Computed values

- GaK$_{5}$Sn$_{2}$ in P2$_{1}$/m: DFT (r2SCAN) electron density of states mass 0.26 m_e, effective density of conduction states at 300 K 3.3e+18 per cm³, distance to the next conduction band 0.28 eV, hole mass 2.1 m_e, hole density of states mass 3.6 m_e, effective density of valence states at 300 K 1.7e+20 per cm³
- AlAu$_{3}$Cu$_{4}$ in Immm: DFT (r2SCAN) electrons per atom (filled shells, Cu 3d) 9.8, band centre from the Fermi level (filled shells, Cu 3d) -2.76 eV, electrons per atom (filled shells, Au 5d) 9.7, band centre from the Fermi level (filled shells, Au 5d) -5.42 eV, electrons per atom (filled shells, Al 3p) 2.5, band centre from the Fermi level (filled shells, Al 3p) -4.73 eV